When Ba2CdUS6 (C2/m) is calculated with r2SCAN+rVV10, the mean atomic volume is 26.1 Å³/atom.

We ran r2SCAN+U on TlNiSO4 (P21/m) and found that its separation of the two highest valence bands in the VBM spin channel is 0.01 eV.

When Zr3TaC2N2 (R-3m) is calculated with r2SCAN meta-GGA, the reflectivity at 450 nm is 15 %, the reflectivity at 550 nm is 55 %, the reflectivity at 633 nm is 78 % and the reflectivity at 650 nm is 81 %.

When Sc2O2Se (Fddd) is calculated with r2SCAN meta-GGA, the mean atoms-in-molecules (AIM) basin volume for Sc is 9.3 Å^3, the mean atoms-in-molecules (AIM) basin volume for O is 12.6 Å^3 and the mean atoms-in-molecules (AIM) basin volume for Se is 28.8 Å^3.